Calculated properties

| Formula | Case | Method | E_surf [J/m2] |
|---|---|---|---|
| antifluorite dimagnesium plumbide(111) surface | t_film = 8.0 Å | PBEsol | 0.46 |